Simulation summary

| Compound | Space group | Case | Functional | Remark | Result |
|---|---|---|---|---|---|
| monoclinic HfO2 | - | Co dopant on a Hf site, overall spin moment 5 μB when the defect charge is 0, 4 μB when it is -1 | HISS + one-dimensional multiphonon theory with HSE06 coupling | the same atoms are lower as another defect; the host also self-traps holes; near or past the s-wave limit, so it only shows fast capture; such values missed their lab check badly, and real capture can be far faster | direct NMP hole capture cross section, 300 K, charge state -1 9e-13 cm² |
| wurtzite GaN | P63mc | W interstitial, overall spin moment 1 μB when the defect charge is +1, 0 μB when it is 0 | DD-r²SCAN + one-dimensional multiphonon theory with HSE06 coupling | the same atoms are lower as another defect; other routes probably dominate; such values missed their lab check badly, and real capture can be far faster | electron-capture cross section of the +1 charge state at room temperature, direct multiphonon process 1.3e-15 cm² |
| 4H-SiC | P63mc | Ir on Si's site, on the hexagonal site of Si, net spin 0 μB at charge +1 and 1 μB at charge 0 | HSE06 + one-dimensional multiphonon theory | from an extrapolated curve; other routes probably dominate; such values missed their lab check badly, and real capture can be far faster | electron-capture cross section of the +1 charge state at room temperature, direct multiphonon process 7.6e-19 cm²; electron-capture cross section of the +1 charge state at 150 K, direct multiphonon process 8.8e-19 cm²; electron-capture cross section of the +1 charge state at 450 K, direct multiphonon process 1.2e-18 cm²; nonradiative electron capture coefficient at room temperature, direct multiphonon emission, for a center initially in charge state +1 1.5e-11 cm³/s; thermal activation energy of σ_n near 300 K, electron capture at q = +1 0.01 eV |